## L12 Ni3Ge, +2.4% uniaxial strain along [111]
DFT-r2SCAN results
ρ0λ along c: 24.61 10⁻¹⁶ Ω m²
ΔE vs. the undeformed cell: 5.746 meV per atom
tension-positive uniaxial stress: 6.782 GPa

## theta-TaN (space group P-6m2, no. 187), +2.25% uniaxial strain along [1-100], other dimensions held
DFT-PBEsol results
mean nearest-neighbour distance: 2.224 angstrom
shortest Ta nearest-neighbour distance: 2.224 angstrom
longest Ta–neighbour distance in the first coordination sphere: 2.243 angstrom

## SiC (space group P3m1, no. 156)
PET-OMAD-S (machine-learned potential) results
compression modulus: 200 GPa
expt.: SiC (β (cubic), F-43m): bulk modulus 224 GPa

## rock-salt SrS (space group Fm-3m), +0.75% biaxial strain in the (001) plane
PBE+D3(BJ) results
remark: doubtful
electron effective mass: 0.42 m0

## La4As3P (space group Pm-3m, no. 221)
PET-OMAD-S (machine-learned potential) results
compression modulus: 84 GPa

## rhombohedral Al4C3
DFT-PBEsol results
εs: 17.3

## BeZnSe2 (space group P-4m2)
DFT-r2SCAN results
average volume per atom: 19.9 Å^3/atom

## Al2PSb (space group P-4m2), -2% uniaxial strain along [100]
DFT-PBEsol results
average volume per atom: 24.2 Å^3/atom

## Ga4Sb3P (space group P-43m, no. 215)
DFT-PBEsol results
empirical Vickers hardness estimate: 5.153 GPa
longitudinal acoustic velocity (polycrystalline average): 4.392 km/s
vt (polycrystal): 2.527 km/s
Debye temperature from elastic constants: 281.2 K

## NbTa2 (space group P-3m1, no. 164), on the lattice of NbMo2
DFT-r2SCAN results
softest optical mode frequency at q = 0 (negative if unstable): 108.5 cm^-1

## RbO2 (space group I4/mmm, no. 139)
DFT-PBEsol results
unit-cell parameter a: 4.072 angstrom
unit-cell edge length c: 6.800 angstrom
crystallographic density Dx: 3.459 g/cm^3
mean nearest-neighbour distance: 1.798 angstrom
expt.: a = 4.24, c = 7.03 Å (tetragonal CaC2 type); RbO2 (tetragonal, I4/mmm): density 3 g/cm³ (298 K)

## rutile GeO2, +1% biaxial strain in the (001) plane
optB86b-vdW results
ΔE vs. the undeformed cell: 1.815 meV per atom
mean in-plane stress (negative in compression): 3.376 GPa